Computed values

With harmonic transition-state theory on rev-vdW-DF2, we obtain for dissociation of adsorbed SiH2I2 into SiHI2* and H* on Si-terminated NbSi2(10-12) (remark: this method missed its lab check on barriers; the barrier may be far too high, as the top wasn't joined to the reactant; it probably has a faster way to split; no saddle, as the path falls straight to the products; further bonds break past the saddle) a log₁₀(k_−1/s⁻¹), reverse step, per site with θ = 1 for each reacting adsorbate, T = 300 °C of 7.7.
With ωB97M-V/C-PCM//B3LYP-D4, we obtain for Si-Br bond scission by HF in the halogen-etched Si model cluster Si(SiH3)3-Br in water (microsolvated by 6 extra waters, 1 mol/L etchant, associative route) (remark: this method missed its lab check; rough, as its top isn't a saddle) an overall free-energy barrier ΔG‡ (25 °C, largest climb from the reactants or any earlier minimum) of 46.6 kJ mol⁻¹ and a log10 of the per-bond transition state theory rate in s⁻¹ at 25 °C in 1 M etchant of 4.6.
Calculations on the pre-reaction complex for the gas-phase abstraction reaction RuH2(PF3)4 + H → RuH(PF3)4 + H2 (total electron spin 1/2) with ωB97X-D3(BJ) yield a Ru–H distance (bond broken in the reaction) of 1.63 Å, a Mayer bond index of the Ru-H bond that the reaction cleaves of 0.80, an internuclear distance R(H–H) of the bond created by the reaction of 3.17 Å and a bond order (Mayer) of the H-H bond created by the reaction of 0.00.
With rev-vdW-DF2, we obtain for the reaction Ir(MeCp)(cod)* → Ir(cod)* + (MeCp)* on Ir(111) precovered with 1.2 (MeCp) per nm² (1.61 nm² cell, cod: 1,5-cyclooctadiene) (remark: this method missed its lab check on clean surfaces' barriers; the path may rise further; only an estimate, as no saddle converged) an Ea from the adsorbed reactant of 1.33 eV.
With PBEsol on HSE06 geometries, we obtain for a nearest-neighbor V_N–Sn_Ga pair in wurtzite GaN (charge +1, spin 1/2, about C1 symmetry, nucleus: Ga with 4 N at 1.94 to 1.96 Å, 5.18 Å from the atom with the most spin) (remark: the isotropic part lacks core polarization) an isotropic hf interaction constant a of ⁶⁹Ga of 57.9 MHz and a Ga-69 dipolar hyperfine constant A_dip (A∥ = A_iso + 2A_dip) of 3.44 MHz.
With RPBE ΔSCF on r2SCAN+rVV10 geometries, we obtain for a Zr atom (bonded to 4 N) of intact adsorbed Zr(NEtMe)4 on bare Mo(110) (coverage 0.65 per nm²) (remark: not checked against measurements; less sure for a transition metal in a compound) a core-level Zr 3d5/2 binding-energy shift (relative to Zr bonded to 4 N in gaseous Zr(NEtMe)4, after adding the adsorbate-free surface's work function) of -0.58 eV.
Calculations on SiH2(NHtBu)2 adsorbed on W(110), with half a layer of O in threefold hollows (2×1) (undissociated, 0.59 molecules/nm²) with r2SCAN+rVV10 (remark: at best metastable, as a reacted form is lower in r2SCAN+rVV10) yield an energy cost of deforming the surface to its adsorbed geometry of 0.10 eV, an adsorbate preparation energy of 0.52 eV, an adsorbate-surface interaction energy E_int at the adsorbed geometry of -2.08 eV and a dispersion component of the adsorption energy from the nonlocal correlation functional of -0.86 eV.
Calculations on oxygen vacancy with 2 incorporated hydrogen atoms near the interface of amorphous ZrO2 on amorphous Al2O3 (distance from interface 1 into the amorphous Al2O3: 0.1 Å) with HSE (remark: one site in one model; a metastable level; the passivant doesn't stay bonded at the defect; the defect moves or rebonds away from this site; its depth differs with its charge; this method missed its lab check) yield a thermodynamic charge-state transition energy (+4/+3) measured from the valence band top of amorphous ZrO2 of 4.00 eV.
With r²SCAN, we obtain for Zn-Si co-doped wurtzite GaN with 8.33% Zn and 8.33% Si on the cation sites ((0001) epitaxial film, biaxial strain of 0%, alloy modelled by one Ga40Zn4Si4N48 SQS, spatially uniform P reversal passing through hexagonal BN-like layers) (remark: not checked against measurements) a ΔEsw (switching barrier) of 548.3 meV per formula unit, a relative energy of the reversed state (initial state = 0, dopants not redistributed) of 0.7 meV per formula unit and a spontaneous polarisation along c, taken as half the switched charge of 135.0 μC cm⁻².
Calculations on Mg diffusion along the Σ3 (112)[1-10] symmetric tilt grain boundary in fcc Rh with RPBE (remark: the same calculation in r2SCAN missed its lab check) yield an energy difference between substitutional Mg and the most stable state of Mg there of 0.00 eV, a ΔE(Mg_Rh–V_Rh) vs. the lowest-energy Mg configuration there of 1.02 eV and an interstitial or interstitialcy Mg defect energy, with the most stable Mg state there as zero of 2.36 eV.
Calculations on an In atom (bonded to 5 O; 3.96 Å from the defect) at interstitial H (charge -1; as a hydroxyl; nearest metals In at 2.5 Å, In at 2.7 Å, In at 2.8 Å, In at 3.2 Å and In at 3.3 Å) in a-In–Ga–Zn–O with cation ratio In:Ga:Zn = 4:1:1 with LAK on r2SCAN geometries (remark: such values missed their lab check, which had only other elements; a learned potential made the glass; metals trap two of the electrons, and in HSE06 such forms are almost never as stable as charge +1; includes a lasting rearrangement of the glass) yield a ¹¹⁵In quadrupolar coupling constant C_Q of -307 MHz.
With HSE, we obtain for Ge on Al's site next to a vacancy of O in α-Al2O3 (R-3c) (net spin 0 μB at charge +3 and 1 μB at charge +2, in a metastable form at charge +2) (remark: one charge is never the lowest (negative U); the pair isn't bound at some charges; such barriers missed their lab check, and real ones can be far lower) a Marcus barrier for electron capture in charge state +3 of 2.10 eV, a classical barrier to hole trapping by the defect in charge state +2, from configuration-coordinate curves of 0.25 eV and a Marcus activation energy for hole capture by the defect in charge state +2 of 0.23 eV.
With G0W0@ωB97X-D3(BJ)//ωB97X-D3(BJ), we obtain for gaseous SnCl2(NEt2) (name: dichloro(diethylamido)tin) (remark: not checked against measurements) an IE of occupied level 25, numbered from the top with degenerate levels merged of 23.7 eV, an IE of occupied level 26, numbered from the top with degenerate levels merged of 25.4 eV, an IE of occupied level 27, numbered from the top with degenerate levels merged of 28.7 eV and an IE of occupied level 28, numbered from the top with degenerate levels merged of 29.7 eV.
Calculations on a nearest-neighbor O_i–Ta_Zr pair in monoclinic ZrO2 (charge 0, spin 1/2, about C1 symmetry, nucleus: O with 3 Zr at 2.04 to 2.18 Å, 2.56 Å from the atom with the most spin) with r2SCAN on HSE06 geometries (remark: this charge is never the stable one; in a test radical the isotropic part was over 25% off the all-electron value) yield a ¹⁷O Fermi contact term of -9.01 MHz and an anisotropic ¹⁷O hyperfine coupling constant b (A∥ = a + 2b) of -5.88 MHz.
Calculations on Hf0.25Zr0.75O2 (polar orthorhombic Pca2₁) doped with Al on 6.25% of the cation sublattice and charge-balanced by vacancies on 1.56% of O sites (stress-free, Zr23Hf7Al2O63 SQS supercell, one configuration) with DFT-LDA (remark: not checked against measurements) yield a Hill average of the bulk modulus, KH of 210 GPa and a VRH shear modulus of 88 GPa.
Calculations on solid Fe2(ptac)4(OEt)2 (crystalline molecular solid, P-1 symmetry, primitive-cell Z = 1) with rev-vdW-DF2 yield an average length of the Fe–O bonds of 2.016 Å, a shortest intermolecular fluorine–hydrogen contact distance of 2.54 Å, a shortest nonbonded H...H distance between molecules of 2.29 Å and a shortest intermolecular fluorine–carbon contact distance of 3.16 Å.
With r2SCAN+rVV10, we obtain for the ligand transfer F* + Sn(CH3)4 → CH3* + SnF(CH3)3, which hands CH3 to a top Si atom (originally bonded to 3 O and 1 F) on α-cristobalite SiO2(101) with 4.9 F atoms per nm² (1.63 nm² slab cell) a ΔE_ZPE for the barrier measured from the adsorbed state of -0.03 eV, a zero-point energy correction to the transition-state energy, relative to the separated reactants of -0.03 eV, a zero-point energy change upon adsorption prior to reaction of 0.01 eV and a ZPE(separated products) − ZPE(separated reactants) of 0.00 eV.
With r2SCAN+rVV10 on rescaled r2SCAN geometries, we obtain for an O_i center in hexagonal zirconium boride ZrB2 (P6/mmm) (P_H2O = P_H2 = 1 bar, solid solution only, compounds not considered) (remark: not checked against measurements) a base-10 logarithm of the solid solubility of oxygen at 100 °C in atoms per matrix atom of -50.0, a base-10 logarithm of the solid solubility of oxygen at 400 °C in atoms per matrix atom of -28.7 and a base-10 logarithm of the solid solubility of oxygen at 800 °C in atoms per matrix atom of -18.6.
With HSE, we obtain for a Br_N center in cubic BN (atoms exchanged with reservoirs of the pure elements) (remark: not checked against measurements) a defect formation energy at the valence band maximum (q = -2) of 27.41 eV.
Calculations on the gas-phase addition MoO2(C5H7O2)2 + CH3OH → MoO(CH3O)(C5H7O2)2(OH) (acac: acetylacetonate) with ωB97M-V//ωB97X-D3(BJ) (remark: not checked against measurements; part of the path wasn't followed, so the barrier may be higher) yield an enthalpy of activation at 298 K (singlet pathway, from separated reactants) of 94.1 kJ mol⁻¹.
With ωB97M-V/SMD//B3LYP-D4 with no outer waters, we obtain for the aqueous equilibrium [Mo(H2O)6]³⁺ + C2O4²⁻ ⇌ [Mo(C2O4)(H2O)4]⁺ + 2 H2O (ligand, in any protonation state: oxalate) (remark: this method missed its lab check; the method's mean absolute error on like measurements is 9.3 log units) a log10 of the stability constant at 25 °C of 24.0 and a standard Gibbs free energy of reaction at 25 °C of -137.0 kJ mol⁻¹.
With LC-ωPBE-D3(BJ)/SMD//B3LYP-D4, we obtain for Si–Ge scission in SiGe by F⁻(aq) with NH4⁺(aq) (cluster model: Si(OH)3-GeH3) (reactants plus 3 explicit H2O, preformed etchant complex conc. 1 M, associative mechanism) (remark: this method missed its lab check; the change with temperature is unreliable; ωB97M-V's barriers for Ge and SiGe are far above those from measured etch rates) a decadic logarithm of the Eyring–Polanyi rate per bond in s⁻¹ at 80 °C with the pre-formed etchant complex at 1 mol dm⁻³ of 3.1.
With RPBE, we obtain for F diffusion along the coincidence-site-lattice interface between Ir(111) and Ta-terminated WC-structured TaN(0001) (lattices matched 16:13 by surface cells, in-plane rotation 13.9°, TaN lattice strained to fit by 2.7% and 2.7%) (remark: the same calculation in r2SCAN missed its lab check; an idealized interface; metastable, as the host can rebuild around the defect) an Em(F_Ir–V_Ir) along [-101] of 2.62 eV and an Em(F_Ir–V_Ir) along [1-21] of 2.62 eV.
Calculations on an O atom (bonded to C, and to Hf of the surface) of intact adsorbed HCOOH on bare monoclinic HfO2(001) (coverage 0.95 per nm²) with r2SCAN on r2SCAN+rVV10 geometries (remark: the surface is metastable, as it has a lower form; at best metastable, as a reacted form is lower; a bond of the surface opens) yield a Bader effective charge of oxygen in the ground state of -1.28 e, a Q_Bader of O (final state, incl. core-hole charge) of -0.73 e and a ΔN_Bader of the adsorbate (core-hole state minus ground state, overestimates charge transfer) of 0.35.
Calculations on a nearest-neighbor Ti_Ga–F_O pair in beta-Ga2O3 (charge +1, spin 1/2, on the O site with 3 Ga at a mean 1.91 Å and the Ga site with 6 O at a mean 2.00 Å, about C1 symmetry, nucleus: Ga with 5 O at 1.91 to 2.00 Å, 3.25 Å from the atom with the most spin) with r2SCAN on HSE06 geometries (remark: the isotropic part lacks core polarization; in a test radical the isotropic part was over 25% off the all-electron value) yield an isotropic hf interaction constant a of ⁶⁹Ga of 67.8 MHz and a Ga-69 dipolar hyperfine constant A_dip (A∥ = A_iso + 2A_dip) of 0.95 MHz.
With r2SCAN with HSE06 band edges, we obtain for a H_As center in luzonite Ga3AlAs4 (ordered phase of the alloy, optimal growth conditions for incorporation, chemical potentials of -0.71 eV (H) and -0.9 eV (As) relative to their elemental references) (remark: an unsure finite-size correction; not checked against measurements) a defect formation energy at the valence band maximum (q = -3) of 7.80 eV and a defect formation energy at the valence band maximum (q = -4) of 9.71 eV.
With r²SCAN, we obtain for Al substituting for W at the tetragonal WSi2(110)/N-terminated TiN(111) coincidence interface (preferred site, area per solute 0.71 nm², surface cell ratio 4:9, relative rotation 0.2°, residual TiN strain 1.2% / 0.4%) (remark: an idealized interface, with no sites tried inside the TiN) a minimum Al-N distance from the solute of 1.95 Å, a minimum Al-Si distance from the solute of 2.59 Å, an Al solute charge from Bader analysis of 2.26 e and a Voronoi cell volume of the Al solute of 12.9 Å^3.
With r2SCAN+rVV10//rev-vdW-DF2, we obtain for AlH(CH3)2 adsorbed on Al/Sc-terminated Al3Sc(111) precovered with 2.5 (MeCp) per nm² (2.03 nm² cell) (remark: the same calculation in rev-vdW-DF2 missed its lab check on clean surfaces; the surface itself rearranges; the layer rearranges into a higher form than its reference, and a lower one may exist; an adsorbed state may be short-lived; may include a further rebuilding of the surface; the clean surface's cell may differ in width) an E_ads − E_ads(clean surface), positive if weaker of 0.43 eV.
Calculations on a Si DB with three O nearest neighbours near the Si(001)/SiO2 interface (model #2) (2.6 Å into the amorphous SiO2 from interface 1, total charge 0, reaction: Si-H + H2S → Si-SH + H2) with r2SCAN+rVV10 (remark: one path at one site in one model; not checked against measurements) yield a forward activation energy of 2.52 eV, a barrier height for the reverse reaction of 2.26 eV and an energy change of the reaction (products minus reactants) of 0.26 eV.
With r2SCAN + T-matrix and Boltzmann transport, we obtain for a Si_Zn center in zincblende ZnSe (q = +2, no scattering by free electrons or holes) (remark: this method missed its lab check on dopants that give free carriers; the defect's scattering is probably a little low) a lattice thermal conductivity κL (300 K, 1e17 defects/cm³) of 18.2 W m⁻¹ K⁻¹, a 300 K lattice thermal conductivity at a defect density of 1E18 cm-3 of 18.1 W m⁻¹ K⁻¹, a lattice thermal conductivity at 300 K for a defect concentration of 1 × 10¹⁹ cm⁻³ of 17.4 W m⁻¹ K⁻¹, a phonon thermal conductivity at 300 K and a defect density of 1 × 10²⁰ cm⁻³ of 13.6 W m⁻¹ K⁻¹ and a 300 K lattice thermal conductivity at a defect density of 1E21 cm-3 of 7.36 W m⁻¹ K⁻¹.
With r2SCAN+rVV10//rev-vdW-DF2, we obtain for CH3C(CH2)CH3* on Al/Cu-terminated η2-CuAl(001), Miller indices in the b < c < a setting (remark: the same calculation in rev-vdW-DF2 missed its lab check on binding energies) an adsorption free energy in the harmonic approximation at 200 °C and 10 Pa of 0.21 eV, an adsorption free energy in the harmonic approximation at 300 °C and 10 Pa of 0.49 eV and an adsorption free energy in the harmonic approximation at 400 °C and 10 Pa of 0.76 eV.
Calculations on SiH2SiH2(a) → 2 SiH2(a) over the Si/Ti-terminated Ti5Si3(0001) facet with r2SCAN+rVV10//rev-vdW-DF2 (remark: the same calculation in rev-vdW-DF2 missed its lab check; run without spin, with rev-vdW-DF2's change with spin added; the program warned about an electronic state) yield an Ea from the adsorbed reactant of 0.90 eV.